Compound & Case & Method & Average anion displacement relative to the cations [Å] & Average dynamical charge per anion along the switching path [e] \\
\hline
polar o-phase (Pca21) Hf$_{0.5}$Zr$_{0.5}$O$_2$ containing uncompensated O vacancies at a site concentration of 1.56% & (111)-oriented film at 0% epitaxial strain, biaxial, one Hf$_{16}$Zr$_{16}$O$_{63}$ special quasirandom structure, uniform switching through the t-phase & r2SCAN+rVV10 & 0.592 & -1.96 \\